Simulation summary

We ran PBEsol on a slab cut parallel to the (001) plane of CuAsS (approx. thickness 11 Å, Ag instead of the outermost As) and found that its calculated electronic band gap is 0.00 eV.

When MoRu (space group No. 187) is calculated with PW91, the density of states N(E) averaged over approximately E_F ± 0.2 eV is 0.897 states/eV per atom and the average electron speed at the Fermi level is 5.146 10⁵ m/s.

When a neutral As-on-P antisite in In2Ga2As3P (space group Fmm2) (under -1% of biaxial strain in the (010) plane ({100} on the underlying tetragonal axes), 32-atom cell) is calculated with PBEsol, the mean radial shift ⟨Δr⟩ of the defect's first neighbours (negative if inward) is 0.065 Å and the maximum change in position of a host atom is 0.073 Å.

We ran r2SCAN on the N_{C} defect (next to 6 Zr) in Zr₃NbC₄ (space group No. 166) (1 out of 16) and found that its density of states N(E) averaged over approximately E_F ± 0.4 eV is 0.227 states/eV per atom.

We ran LAK on the SnSi₂Ge₃ (100) surface (space group No. 31) (8.1 Å slab, dangling bonds saturated with H) (remark: doubtful: it includes the strain energy of another functional's geometry) and found that its E_surf with the bulk solid and H₂ molecules as reference states is 0.130 J/m2.

We ran PBEsol on Y₂ZnS₄ thiospinel and found that its E_form is -1.72 eV/atom.

We ran SevenNet-0 (machine-learned potential) on a neutral H interstitial in Sr4PtAu3As4 (space group P63/mmc) (24-atom cell, from the pure elements) and found that its energy of formation is -0.02 eV.

When the MnP-type PtGe (010) surface (space group No. 62) (film thickness 7.4 Å) is calculated with PET-OMat-S (machine-learned potential), the surface energy is 1.02 J/m2.